Calculated properties

We ran r2SCAN+rVV10 with HSE06 band edges on Pnma MoO3(100) on P-4m2 InGaP2(100) [zincblende (110)] and found that its valence band discontinuity ΔEv (positive if higher in MoO3) is -2.95 eV and its conduction band discontinuity ΔEc (positive if higher in MoO3) is -1.53 eV.

When In5P3S3 (space group Pmm2) is calculated with HSE06, the calculated smallest direct gap is 1.73 eV and the calculated E_gap with SO coupling is 1.73 eV.

We ran r2SCAN+rVV10 on cubic yttrium phosphide (100)/fcc copper(100) and found that its work of separation is 1.99 J m⁻², its minimum atom–atom distance between film and substrate is 2.42 Å and its contact potential is -0.601 eV.

When trigonal Sb2Te(0001)/monoclinic strontium metasilicate (10-1) is calculated with r2SCAN+rVV10 with HSE06 band edges (remark: this method failed a lab check: a barrier's change between two metals on one substrate), the n-type barrier height is 2.56 eV and the p-type barrier height is 3.89 eV.

We ran r2SCAN+rVV10 with HSE06 band edges on the cubic indium phosphide (110)/cubic cadmium telluride (110) heterojunction and found that its valence band discontinuity ΔEv (positive if higher in InP) is 0.107 eV and its conduction band discontinuity ΔEc (positive if higher in InP) is 0.197 eV.

We ran DD-r2SCANH with spin-orbit coupling on CsLaCdSe3 (space group Cmcm) and found that its Eg^dir − Eg (DD-r2SCANH) is 0.00 eV.

When cubic nickel monoaluminide (110)/bcc tungsten(110) is calculated with r2SCAN+rVV10, the work of separation is 4.42 J m⁻², the minimum atom–atom distance between film and substrate is 2.59 Å and the contact potential is -0.214 eV.

When Yb on AlGaSb2(110) is calculated with r2SCAN with HSE06 band edges (remark: this method failed a lab check: a barrier's change between two contacts on one III–V crystal; this method failed a lab check: a barrier's change between two nitrides or other such compounds on Si or Ge), the n-type barrier height is 0.332 eV and the p-type barrier height is 0.516 eV.

We ran r2SCAN+rVV10 with HSE06 band edges on the cubic strontium telluride (100)/hexagonal tungsten diselenide (0001) heterojunction and found that its valence band discontinuity ΔEv (positive if higher in SrTe) is 0.410 eV and its conduction band discontinuity ΔEc (positive if higher in SrTe) is 1.19 eV.

When D022 WNi3 is calculated with r2SCAN, the magnetic moment is 0.0 μB per atom.

When BiTeCl on GeBi2Te4 is calculated with r2SCAN+rVV10 (remark: unreliable, as it has next to no gap), the binding energy per unit area is 10.9 meV/Å², the vdW gap width is 3.44 Å and the interface dipole Δ is 0.0660 eV.

When C15 HfMo2(110)/rhombohedral NaInSe2(01-12) is calculated with r2SCAN+rVV10 (remark: this method failed a lab check: work of separation), the work of separation is 2.48 J m⁻².

When rhombohedral nickel subsulfide (21-31)/monoclinic barium dititanate (10-1), lattice match 2 is calculated with r2SCAN+rVV10 with HSE06 band edges (remark: this method failed a lab check: a barrier's change between two metals on one substrate), the n-type barrier height is 1.60 eV and the p-type barrier height is 1.97 eV.

When P42/mnm MoO2(101) on P63/mmc InGaO3(0001) is calculated with r2SCAN+rVV10, the minimum atom–atom distance between film and substrate is 1.80 Å and the interface dipole Δ is -0.572 eV.

When orthorhombic dimolybdenum carbide (010)/monoclinic zinc metavanadate (001) is calculated with r2SCAN+rVV10, the minimum atom–atom distance between film and substrate is 2.05 Å and the interface dipole Δ is -0.452 eV.

We ran r2SCAN on a-SiO2/(C,Al)Ox/a-HfO2 (C:Al = 75:25 in the interlayer) (remark: a learned potential made the glass) and found that its Vth change is -0.354 V, its thickness gain is 3.41 Å and its formation energy E_f per cation (crystalline oxide reference) is 0.011 eV.

We ran r2SCAN+rVV10 on fcc silver(100)/cubic Sc3InN(100) and found that its work of separation is 2.02 J m⁻², its minimum atom–atom distance between film and substrate is 2.60 Å and its contact potential is 0.896 eV.

We ran r2SCAN+rVV10 on Pnnm InS(100) on P21/m HfSe3(101) and found that its work of separation is 0.271 J m⁻², its minimum atom–atom distance between film and substrate is 2.65 Å and its interface dipole Δ is 1.07 eV.

When P6/mmm SrPd5(0001) on R-3m Sr3V2O8(0001) is calculated with r2SCAN+rVV10 (remark: this method failed a lab check: work of separation), the work of separation is 1.36 J m⁻².

When fcc silver(111)/hafnium oxide (011) [Pbca] is calculated with r2SCAN+rVV10 with HSE06 band edges (remark: this method failed a lab check: a barrier's change between two metals on one substrate), the n-type barrier height is 2.44 eV and the p-type barrier height is 3.57 eV.

When β-Mo2N(001)/cubic titanium nitride (100) is calculated with r2SCAN+rVV10, the work of separation is 3.84 J m⁻², the minimum atom–atom distance between film and substrate is 2.09 Å and the contact potential is 0.950 eV.

When hexagonal Sc5Si3(10-10)/bcc tungsten(100), lattice match 3 is calculated with r2SCAN+rVV10, the work of separation is 4.57 J m⁻², the minimum atom–atom distance between film and substrate is 2.53 Å and the contact potential is -1.04 eV.

When Al0.1875Ga0.8125N/In0.0625Ga0.9375N on Al0.1875Ga0.8125N(10−10) is calculated with HSE06+SOC (remark: this method failed a lab check: barrier for holes), the valence band discontinuity ΔEv (positive if higher in Al0.1875Ga0.8125N) is -0.229 eV.

We ran r2SCAN on the silica–Pt3Au interface (remark: a learned potential made the glass) and found that its effective work function is 5.11 eV, its work function Φ of the detached electrode is 5.41 eV and its rigid work of separation is 0.333 J m⁻².

We ran r2SCAN+rVV10 on P21/m Nb2Se3(10-1) on Fm-3m CaF2(111) (remark: this method failed a lab check: work of separation) and found that its work of separation is 0.355 J m⁻².

We ran r2SCAN+rVV10 with HSE06 band edges on the titanium dioxide (101) [I4_1/amd]/antifluorite sodium oxide (111) heterojunction and found that its valence band discontinuity ΔEv (positive if higher in TiO2) is -1.73 eV and its conduction band discontinuity ΔEc (positive if higher in TiO2) is -1.73 eV.

We ran r2SCAN+rVV10 on tetragonal tin(100)/tetragonal zirconium trialuminide (001), lattice match 2 and found that its work of separation is 2.07 J m⁻², its minimum atom–atom distance between film and substrate is 2.91 Å and its contact potential is -0.152 eV.

When bcc niobium(100)/orthorhombic perovskite sodium magnesium fluoride (101) is calculated with r2SCAN+rVV10, the minimum atom–atom distance between film and substrate is 2.25 Å and the interface dipole Δ is 1.13 eV.

When CdSe0.75S0.25/aluminum antimonide, coherently strained to (110)-oriented InAs is calculated with HSE06+SOC, the valence band discontinuity ΔEv (positive if higher in CdSe0.75S0.25) is -1.35 eV, the calculated Eg(CdS0.25Se0.75) is 1.48 eV and the calculated Eg(AlSb) is 1.36 eV.

We ran r2SCAN on WC-type vanadium nitride and found that its magnetic moment is 0.0 μB per atom.

When P63/mmc PtSn(10-10) on P-421m BaS3(100) is calculated with r2SCAN+rVV10, the minimum atom–atom distance between film and substrate is 2.48 Å and the interface dipole Δ is 0.476 eV.

We ran r2SCAN+rVV10 with HSE06 band edges on P4/nmm CaHBr(001) on Pm-3m BaSnO3(100) and found that its valence band discontinuity ΔEv (positive if higher in CaHBr) is -0.645 eV and its conduction band discontinuity ΔEc (positive if higher in CaHBr) is 1.92 eV.